Simulation summary

formula, case, theory, remark, "base-10 logarithm of the per-site net rate in s⁻¹ at 150 °C, assuming no competing reactions", "base-10 logarithm of the per-site net rate in s⁻¹ at 250 °C, assuming no competing reactions", "base-10 logarithm of the per-site net rate in s⁻¹ at 350 °C, assuming no competing reactions", "base-10 logarithm of the per-site net rate in s⁻¹ at 450 °C, assuming no competing reactions"
"dried a-SiO2 with strained, exposed Si sites and 1.4 free OH/nm²", "reaction SiCl4 → SiCl3* + Cl* (opening one of the surface's Si-O bonds), 1.45 nm² cell, gas at 10 Pa", transition-state theory on optB88-vdW//r2SCAN+rVV10, "r2SCAN+rVV10 missed its lab check on sticking probabilities; one patch of a glass that a learned potential made; the product can fall back, so it assumes a further step that takes 1 s; the slab has a lower form", -1.4, -1.2, -1.8, -3.2